Computed values

Task: estimate the r²SCAN result for L21 Co2MnSn(111) surface (half a layer of Mn termination above Co).
Answer: local magnetic moment of the topmost Mn atoms 3.83 μB and local magnetic moment of the topmost Co atoms 1.52 μB

Task: estimate the r²SCAN result for the (010) surface plane of uranium tungsten silicide (U2W3Si4) (space group P2_1/c) (UW termination above Si).
Answer: local magnetic moment of the topmost U atoms 2.49 μB

Task: estimate the r²SCAN result for the (010) surface plane of europium nickel phosphide (EuNi2P4) (space group Fddd) (2 P termination above EuNi2).
Answer: local magnetic moment of the topmost Eu atoms 6.84 μB

Q: What does r²SCAN give for the (150) surface plane of thallium iron sulfide (TlFe2S2) (space group Cmcm) (S termination above TlFe2)?
A: The local magnetic moment of the topmost Fe atoms is 3.07 μB.

Task: estimate the r²SCAN result for the (011) surface of Gd3NbO7 (space group Cmcm) (ending in O over 2 O).
Answer: local magnetic moment of the topmost Gd atoms 6.83 μB

Q: What does r²SCAN give for Na2OSb2Ti2(103) surface (space group I4/mmm) (half a layer of Ti termination above Na)?
A: The local magnetic moment of the topmost Ti atoms is 0.54 μB.

Task: estimate the r²SCAN result for the (110) surface plane of cobalt aluminum boride (Co3Al2B2) (space group Cmmm) (Al termination above B).
Answer: local magnetic moment of the topmost Co atoms 1.08 μB

Q: What does r²SCAN give for monoclinic Gd2MoO6(110) surface (O termination above O, O, Mo, 2 O, Gd and O)?
A: The local magnetic moment of the topmost Gd atoms is 6.78 μB.